Computed values

MACE-MPA-0 (machine-learned potential) predicts that tetragonal ZrVAl₆ in No. 123 has a lowest optical phonon frequency at Γ (imaginary shown as negative) of 129.5 cm^-1.

PBE+D3(BJ)-ATM gives TiN (-1% axial strain in the [001] direction) a lowest optical phonon frequency at Γ (imaginary shown as negative) of 527.1 cm^-1.

SevenNet-0 (machine-learned potential) gives NbRuCoAl in P4mm (+1% uniaxial strain along [001]) (remark: doubtful: it relaxed to a cell whose proportions differ from the given one's by over 8%) a lowest optical phonon frequency at Γ (imaginary shown as negative) of 87.71 cm^-1.

PBEsol gives rutile MgF₂ a lowest optical phonon frequency at Γ (imaginary shown as negative) of 83.30 cm^-1, an ε∞ (isotropic average) of 1.999, a zero-frequency electronic refractive index (directional average) of 1.414 and a linear birefringence (e-ray index minus o-ray index) of 0.011. When MgF2 (P42/mnm) is measured, the electronic permittivity is 1.91 (rutile), the refractive index is 1.38 (tetragonal, anisotropic) and the size of the birefringence is 0.012 (single crystal, green light, optically positive).

CHGNet 0.3.0 (machine-learned potential) gives trigonal Rb₂PtC₂ in No. 164 a lowest optical phonon frequency at Γ (imaginary shown as negative) of 39.67 cm^-1.

SevenNet-0 (machine-learned potential) predicts that monoclinic MoP₂ in No. 12 has a lowest optical phonon frequency at Γ (imaginary shown as negative) of 114.0 cm^-1.

revPBE gives trigonal Al₂Cu in No. 164 (+1.5% axial strain in the [11̄00] direction) a lowest optical phonon frequency at Γ (imaginary shown as negative) of 154.5 cm^-1.

MACE-MPA-0 (machine-learned potential) predicts that orthorhombic TlScZr₂O₆ in No. 38 has a lowest optical phonon frequency at Γ (imaginary shown as negative) of 29.57 cm^-1.

Stillinger-Weber (force field) predicts that Cd3Zn3Se2Te4 in P3m1 has a lowest optical phonon frequency at Γ (imaginary shown as negative) of 26.46 cm^-1.

r2SCAN+D4 predicts that w-BN in P63mc has a lowest optical phonon frequency at Γ (imaginary shown as negative) of 487.9 cm^-1 and an ε∞ (isotropic average) of 4.456. In experiments on BN (cubic), the electronic permittivity is 4.5 (polycrystal, 298 K, hot-pressed compact of crystallites, infrared reflectivity oscillator analysis).

GFN1-xTB (tight binding) gives Ge5Si in Imm2 (-3% uniaxial strain along [100]) a lowest optical phonon frequency at Γ (imaginary shown as negative) of 63.53 cm^-1.

PBEsol predicts that cubic Al₃InP₄ in No. 215 has a lowest optical phonon frequency at Γ (imaginary shown as negative) of 91.31 cm^-1.

r2SCAN gives MoSi2-type TaNi₂ ((100) biaxial strain, ε = +2.25%) a lowest optical phonon frequency at Γ (imaginary shown as negative) of 169.4 cm^-1.

PET-MAD-S 1.6 (machine-learned potential) gives trigonal Zn₂SSe in No. 156 a lowest optical phonon frequency at Γ (imaginary shown as negative) of 48.66 cm^-1.

PET-MAD-S 1.6 (machine-learned potential) predicts that rhombohedral TaNb₂N₃ in No. 155 ((0001) biaxial strain, ε = -2%) has a lowest optical phonon frequency at Γ (imaginary shown as negative) of 233.2 cm^-1.

RPBE predicts that tetragonal IrAl₂ in No. 123 (+0.5% axial strain in the [110] direction) has a lowest optical phonon frequency at Γ (imaginary shown as negative) of 180.8 cm^-1.